Simulation summary

[PET-OMAD-S (machine-learned potential)] (110) orthorhombic MgZr3Pt2PdAl2 surface (No. 38), 3.5 Å slab: E_surf = 1.78 J m⁻²
[vdW-DF3-opt2] (010) orthorhombic SiC surface (No. 38), 6.3 Å slab (remark: doubtful: it includes the strain energy of another functional's geometry): E_surf = 2.65 J m⁻²; vs measured: SiC (phase not stated): mean surface energy 2.8 J/m² (ceramic)
[PET-OMat-S (machine-learned potential)] (100) orthorhombic CuZn3Ga surface (No. 63), 8.6 Å slab: E_surf = 0.71 J m⁻²
[LDA] (100) tetragonal W2RuPt surface (No. 139), 5.8 Å slab (remark: doubtful: it includes the strain energy of another functional's geometry): E_surf = 3.93 J m⁻²